First-principles data

L12 Ag₃Mg was studied in phonons alone in PBEsol, at 300 K, where its electron MFP at 300 K equals 29.2 nm. trigonal CaN₄Nb₂Sc (space group No. 164) was studied in phonons alone in PBEsol, at 300 K, where its electron MFP at 300 K equals 3.8 nm. rhombohedral Ba₂NaPt (space group No. 166) was studied in phonons alone in PBEsol, at 300 K, where its electron MFP at 300 K equals 7.3 nm. CGeTi₂ MAX phase was studied in phonons alone in PBEsol, at 300 K, where its electron MFP at 300 K equals 8.7 nm. cubic As₄La₃Th (space group No. 221) was studied in phonons alone in PBEsol, at 300 K, where its electron MFP at 300 K equals 12.0 nm. tetragonal Al₅Ni₂Zr (space group No. 139) was studied in phonons alone in PBEsol, at 300 K, where its electron MFP at 300 K equals 13.6 nm. tetragonal Al₄GaLiZr₂ (space group No. 123) was studied in phonons alone in PBEsol, at 300 K, where its electron MFP at 300 K equals 21.1 nm. tetragonal As₂CsIrRu (space group No. 119) was studied in phonons alone in PBEsol, at 300 K, where its electron MFP at 300 K equals 14.5 nm. orthorhombic C₂LaNi (space group No. 38) was studied in phonons alone in r²SCAN, at 300 K, where its electron MFP at 300 K equals 2.4 nm. K2Cd2SnP (space group P4mm) was studied in phonons alone in PBEsol, at 300 K, where its electron MFP at 300 K equals 13.0 nm. Within phonons alone in PBEsol, at 300 K, tetragonal LaNRh (space group No. 123) is found to have an electron MFP at 300 K of 10.7 nm. Within phonons alone in PBEsol, at 300 K, rhombohedral LiPd (space group No. 166) is found to have an electron MFP at 300 K of 31.7 nm. tetragonal ordered Mg₀.₅Cd₀.₅Pd (space group No. 123) was studied in phonons alone in PBEsol, at 300 K, where its electron MFP at 300 K equals 30.8 nm. Within phonons alone in PBEsol, at 300 K, tetragonal BaLaN₄Os₂ (space group No. 123) is found to have an electron MFP at 300 K of 16.2 nm. Sr2MgPt2 (space group Immm) was studied in phonons alone in PBEsol, at 300 K, where its electron MFP at 300 K equals 15.3 nm. Within phonons alone in PBEsol, at 300 K, rhombohedral B₆NaTaW (space group No. 160) is found to have an electron MFP at 300 K of 26.5 nm. Within phonons alone in PBEsol, at 300 K, rhombohedral CNZr₂ (space group No. 166) is found to have an electron MFP at 300 K of 9.4 nm. hexagonal Al₃CuGe₂La₃ (space group No. 189) was studied in phonons alone in PBEsol, at 300 K, where its electron MFP at 300 K equals 3.1 nm. tetragonal ordered Li₂MgGa₀.₅Al₀.₅ (space group No. 115) was studied in phonons alone in PBEsol, at 300 K, where its electron MFP at 300 K equals 14.2 nm. Within phonons alone in r²SCAN, at 300 K, C15 Laves phase TaV₂ is found to have an electron MFP at 300 K of 1.5 nm. Within phonons alone in PBEsol, at 300 K, tetragonal MgNbNi₂Sb₂ (space group No. 115) is found to have an electron MFP at 300 K of 4.3 nm. Within phonons alone in PBEsol, at 300 K, tetragonal B₂Co₂Sc (space group No. 139) is found to have an electron MFP at 300 K of 10.8 nm. LiPtIn2 (space group Fm-3m) was studied in phonons alone in PBEsol, at 300 K, where its electron MFP at 300 K equals 11.6 nm. Within phonons alone in PBEsol, at 300 K, hexagonal AlPt₂Zr (space group No. 194) is found to have an electron MFP at 300 K of 6.3 nm. rhombohedral FNa₂Pd (space group No. 166) was studied in phonons alone in PBEsol, at 300 K, where its electron MFP at 300 K equals 18.5 nm. hexagonal Ga₂Th (space group No. 191) was studied in phonons alone in PBEsol, at 300 K, where its electron MFP at 300 K equals 21.9 nm. antiperovskite InNSc₃ was studied in phonons alone in PBEsol, at 300 K, where its electron MFP at 300 K equals 10.8 nm. LiCa2Pd3 (space group R-3m) was studied in phonons alone in PBEsol, at 300 K, where its electron MFP at 300 K equals 17.7 nm. cubic Ca₂InLi (space group No. 225) was studied in phonons alone in PBEsol, at 300 K, where its electron MFP at 300 K equals 8.0 nm. Within phonons alone in PBEsol, at 300 K, tetragonal LaNi₂P₂ (space group No. 139) is found to have an electron MFP at 300 K of 7.8 nm. orthorhombic MoP₂ (space group No. 36) was studied in phonons alone in PBEsol, at 300 K, where its electron MFP at 300 K equals 17.0 nm. Within phonons alone in PBEsol, at 300 K, orthorhombic Al₂NiY (space group No. 63) is found to have an electron MFP at 300 K of 8.4 nm.